Simulation summary

Pb2Sn2HgS5 (space group Cm), +1.5% biaxial strain in the (010) plane; MACE-MPA-0 (machine-learned potential); E_strained − E_unstrained 2.620 meV per atom; mean biaxial stress (tension positive) 1.026 GPa
Ag4 Au1 Sn1 (space group C2), uniaxially strained by -3.6% along [001]; r²SCAN (remark: doubtful); E_strained − E_unstrained 5.227 meV per atom
Ni2 V3 (space group I4/mmm), uniaxially strained by +2% along [001]; MEAM (force field); E_strained − E_unstrained 3.997 meV per atom; longitudinal stress in uniaxial tension (+) or compression (−) 5.077 GPa
InGa3As4 (space group Pmm2), -1% biaxial strain in the (010) plane; PET-OMAD-S (machine-learned potential); E_strained − E_unstrained 1.924 meV per atom; mean biaxial stress (tension positive) -1.270 GPa
rhombohedral KNbO3 (space group R3m), +1.5% strain along [1-100], no Poisson relaxation; PET-OMAD-S+D3(BJ) (machine-learned potential); E_strained − E_unstrained 2.012 meV per atom; longitudinal stress in uniaxial tension (+) or compression (−) 3.359 GPa
Pd (space group Fm-3m), +3.6% strain along [110], no Poisson relaxation; EAM (force field); E_strained − E_unstrained 14.21 meV per atom; longitudinal stress in uniaxial tension (+) or compression (−) 8.136 GPa
Cd1 Pd7 (space group Fm-3m), uniaxially strained by -2.4% along [110]; GFN1-xTB (tight binding); E_strained − E_unstrained 1.512 meV per atom; longitudinal stress in uniaxial tension (+) or compression (−) -1.783 GPa
Cu2 La1 Lu1 O2 Se2 (space group P4mm), uniaxially strained by -1.6% along [100]; r²SCAN; E_strained − E_unstrained 2.009 meV per atom; longitudinal stress in uniaxial tension (+) or compression (−) -2.369 GPa
rock-salt SrO (space group Fm-3m), -2.4% uniaxial strain along [111]; r²SCAN; E_strained − E_unstrained 4.198 meV per atom; longitudinal stress in uniaxial tension (+) or compression (−) -3.184 GPa
Ag1 Ge1 In1 Se4 (space group I-4), uniaxially strained by +1.5% along [001]; AM05; E_strained − E_unstrained 0.518 meV per atom; longitudinal stress in uniaxial tension (+) or compression (−) 0.436 GPa
Al1 As3 In4 Sb2 (space group R3m), biaxially strained by +0.75% in the (0001) plane; MACE-MPA-0 (machine-learned potential); E_strained − E_unstrained 0.988 meV per atom; mean biaxial stress (tension positive) 0.681 GPa
As1 Cd1 Ge1 Sb1 (space group Cc), under biaxial strain of +2% in the (100) plane, other dimensions fixed; PET-OMat-S (machine-learned potential); E_strained − E_unstrained 7.645 meV per atom; mean biaxial stress (tension positive) 1.964 GPa
Hf1 I6 Ru1 (space group P-31m), biaxially strained by +1.5% in the (0001) plane; PET-MAD-S 1.6+D3(BJ) (machine-learned potential); E_strained − E_unstrained 1.488 meV per atom; mean biaxial stress (tension positive) 0.430 GPa
Pb4 Se2 Sn1 Te3 (space group R3m), under biaxial strain of -4.5% in the (0001) plane, other dimensions fixed; GFN1-xTB (tight binding); E_strained − E_unstrained 76.00 meV per atom; mean biaxial stress (tension positive) -10.42 GPa
Cu2 S4 Si1 Zn1 (space group Pc), biaxially strained by +1.2% in the (100) plane; r²SCAN; E_strained − E_unstrained 2.188 meV per atom; mean biaxial stress (tension positive) 1.613 GPa
AlN (space group F-43m), -3% uniaxial strain along [110], other dimensions held; r²SCAN; E_strained − E_unstrained 13.28 meV per atom; longitudinal stress in uniaxial tension (+) or compression (−) -13.94 GPa